1. 4H-SiC [P63mc], complex of a Si-on-C antisite defect and a Mg-on-Si substitution, 4H polytype, charge +3, spin 1/2, on the quasi-cubic site of C and the quasi-cubic site of Si, about Cs symmetry, nucleus: C with 4 Si at 1.83 to 1.89 Å, 1.83 Å from the atom with the most spin, mean of 2 alike: DD-PBE0 on HSE06 geometries isotropic ¹³C hyperfine coupling a 12.5 MHz, axial ¹³C hyperfine coupling b (A∥ = a + 2b) 4.76 MHz, net spin on the atom (in its Voronoi cell) 0.046 electrons
2. C [Fd-3m], Al on C's site next to N on C's site, charge -1, spin 1/2, about Cs symmetry, nucleus: C with 4 C at 1.49 to 1.55 Å, 1.49 Å from the atom with the most spin, mean of 2 alike: PBEsol on HSE06 geometries isotropic ¹³C hyperfine coupling a -16.6 MHz, axial ¹³C hyperfine coupling b (A∥ = a + 2b) 1.05 MHz, net spin on the atom (in its Voronoi cell) 0.006 electrons